Computed values

Compound  Case  Method  Remark  Shortest O-H···S hydrogen bond length, from surface H to acceptor S [Å]  Largest S-C bond length change, adsorbed minus free molecule [Å]
PhSH adsorbed on amorphous SiO2 with 4.1 OH per nm²  molecular adsorbate, areal density 0.69 nm⁻²  r2SCAN+rVV10  one small patch, and a learned potential made the glass; the surface is metastable, as it has a lower form  2.16  0.012